Within PET-MAD-S 1.6 (machine-learned potential), Pb$_4$SnSe$_5$S in C2/m is found to have a Θ$_D$ (elastic) of 173.3 K.
Within r2SCAN meta-GGA, Ta-site vanadium (site 3 of 3) in Mo$_4$Ta$_5$ in P$\bar{3}$m1 (1 in 20) is found to have a near-Fermi-level density of states (DOS, window half-width ≈ 0.4 eV) of 0.796 states/eV per atom.
The (10-10) surface of CoPt2Ni3 in P-3m1 (6.8 Å film) was studied in r2SCAN+rVV10, where its electron work function equals 4.98 eV.
Within DFT-LDA, a neutral As interstitial in TlMnAsI6 in P312 (27-atom cell, from the pure elements) (remark: doubtful: it includes the strain energy of another functional's geometry) is found to have an E$_{form}$ of 0.76 eV.
LaScCuNi3 in P3m1, No. 156 was studied in vdW-DF-cx (remark: doubtful: it includes the strain energy of another functional's geometry), where its ΔE$_{mix}$ vs. P6/mmm LaScCu$_4$ and P6/mmm LaScNi$_4$ equals 0.624 meV/atom.
Within PET-MAD-S 1.6 (machine-learned potential), BaAsF in Cmcm is found to have a ΔE$_f$ of -2.62 eV per atom.
The (010) facet of AuLaS$_2$ in C2/m (9.2 Å film) was studied in PBEsol+D3(BJ), where its ionization potential equals 5.02 eV.
Within HSEsol, neutral Au on the Ge site (site 1 of 3) in Cu$_3$AuCa$_2$Ge$_4$ in P$\bar{4}$m2 (30-atom cell) is found to have a near-Fermi-level density of states (DOS, window half-width ≈ 0.4 eV) of 0.321 states/eV per atom.
Within TM, TaNbMo2C2 in P3m1 is found to have a near-Fermi-level density of states (DOS, window half-width ≈ 0.4 eV) of 0.382 states/eV per atom.
Within r2SCAN meta-GGA, Cu$_{13}$Pd$_2$ in P$\bar{1}$ is found to have a near-Fermi-level density of states (DOS, window half-width ≈ 0.4 eV) of 0.301 states/eV per atom.
Within HSE12s, the (11$\bar{2}$0) facet of CrAuTe$_2$ in R$\bar{3}$m (3.9 Å film) is found to have a maximum site-projected spin moment of 3.697 μ_B.
The (10$\bar{1}$1) facet of Ni$_6$Nb$_2$Ta$_5$ in R$\bar{3}$m (8.3 Å film) was studied in DFT (PBEsol), where its surface energy per unit area equals 2.99 J m⁻².
Sn-site Pb (next to 4 S and 2 Se) in a sheet of Sn$_2$HfS$_3$Se$_3$ (25% Pb) was studied in HISS, where its EA equals 5.81 eV.
Neutral Co on the B site in Co$_3$MnB$_2$ in Fmm2 (36-atom cell) was studied in HISS, where its near-Fermi-level density of states (DOS, window half-width ≈ 0.4 eV) equals 0.138 states/eV per atom, its spin polarization ratio near the Fermi energy equals 16.13 %, its total magnetization of the cell equals 49.9 μ_B and its maximum site-projected spin moment equals 3.567 μ_B.
Within r2SCAN meta-GGA, Zn$_6$SiGe$_2$O$_{12}$ in P1 is found to have an avg. distance from Ge to its 4 NNs of 1.753 Å.
Within HSE06 hybrid DFT, the (11-20) surface of CdAlSbSe in R3m (10.8 Å film) is found to have an EA of 3.71 eV.